First-principles data

Compound, Space group, Case, Functional, Remark, (V_alloy − V_host) per Hf atom [Å^3]
Cu, Fm-3m, "ordered substitutional alloy with Hf occupying 1/16 of the Cu sites, neutral Cu15Hf cell of symmetry Im-3m", r²SCAN, good to about 1 Å³, 10.5